Ti₂CN (space group P4/mmm) by r2SCAN (remark: doubtful: it includes the strain energy of another functional's geometry) → formation energy from the elements -1.53 eV/atom